With r²SCAN+rVV10, we obtain for yttrium bromide (Y₂Br₃) (C2/m) (remark: without LO-TO splitting) a top optical phonon of 211 cm⁻¹.

With r²SCAN, we obtain for marcasite-type RuTe2 (Pnnm) a density of 8.53 g/cm³, an energy above competing phases of -398 meV/atom and a cohesive energy of 4.01 eV/atom. Experimentally, RuTe2 (pyrite, Pa-3) has a density of 9.066 g/cm³.

Calculations on barium platinum hydride (BaPtH₆) (R3̄m) with HSE06 yield a theoretical band gap of 3.71 eV.

With linear response in PBEsol, we obtain for the Yb-Cu-Cd compound YbCu₄Cd (F4̄3m) an electron-phonon coupling λ of 0.19.

Calculations on barium gallium oxide (BaGa₄O₇) (C2/c) with HSE06 yield a theoretical least direct gap of 4.28 eV.

With r²SCAN+rVV10, we obtain for Hg₃Al₂S₂Br₄ (P1̄) a volume of 27.8 Å³ per atom.

Calculations on BaHBO₂ (P2₁/c) with r²SCAN yield a net moment of 0.00 μB per atom.

Calculations on sodium calcium rhodium hydride (NaCa₂Rh₂H₉) (P3̄m1) with PBEsol yield an energy of formation of -0.52 eV per atom.